Crystal & Space group & Case & Method & Remark & Result \\
\hline
W$_{5}$V$_{3}$(110) surface & P4/mmm, tetragonal & 6.5 Å slab & HSE06 & - & density of states within about 0.2 eV of the Fermi level 0.768 states/eV per atom \\
Ti$_{2}$HfB$_{4}$ & Immm, orthorhombic & $\mathrm{Nb_{Ti}}$ defect, on 1 of 10 sublattice sites & optB88-vdW & doubtful: it includes the strain energy of another functional's geometry & substitution energy 0.13 eV \\
Al$_{3}$Au$_{2}$RhZrHf$_{2}$(010) surface & Amm2, orthorhombic & 11.6 Å slab & r2SCAN+SOC & doubtful: it includes the strain energy of another functional's geometry & surface energy 2.07 J/m² \\
W$_{5}$V$_{2}$C$_{2}$N$_{5}$ & P3m1, trigonal & - & WC & - & density of states within about 0.4 eV of the Fermi level 0.332 states/eV per atom \\